{"compound": "Zr₅Ru", "space_group": "C2/m", "system": "Hf atom occupying a Zr lattice site (13-fold site), 1 out of 30", "method": "r²SCAN", "energy of substitution [eV]": -0.01}
{"compound": "Pt₄CuSe₈", "space_group": "R-3m", "system": "neutral antisite Cu on the Se sublattice (3-fold site), periodic cell with 26 atoms", "method": "GGA-PBEsol", "DOS within ~0.4 eV of E_F [states/eV per atom]": 0.370}
{"compound": "La₂Pt₂Au", "space_group": "P4/mbm", "method": "GGA-PBEsol", "remark": "doubtful", "DOS within ~0.2 eV of E_F [states/eV per atom]": 0.508}
{"compound": "RhCo₂", "space_group": "P4/nmm", "system": "(100) surface, film thickness 6.5 Å", "method": "r²SCAN", "net magnetization [μB per atom]": 1.55}
{"compound": "ScAuAg", "system": "(100) surface slab, thickness ≈ 9 Å, Zn substituted for the outermost Ag", "method": "HSE", "WF [eV]": 3.62}
{"compound": "In₂GeSTe₂", "space_group": "P3m1", "system": "(11-20) surface, film thickness 6.2 Å", "method": "r²SCAN", "specific surface energy [J/m²]": 0.19}
{"compound": "Fe5WSi4", "space_group": "P4/mmm", "system": "(110) surface, 3.8 Å film", "method": "GGA-PBEsol", "WF [eV]": 4.79}
{"compound": "Li₂IrBr₆", "space_group": "P-31m", "method": "r2SCAN+D3(BJ)", "DOS within ~0.4 eV of E_F [states/eV per atom]": 0.530, "spin polarisation of the electronic states near the Fermi level [%]": -35.80, "Voigt–Reuss–Hill shear modulus [GPa]": 7.51, "VRH Young's modulus [GPa]": 19.79, "elastic tensor component C11 [GPa]": 42.66, "elastic tensor component C12 [GPa]": 16.52}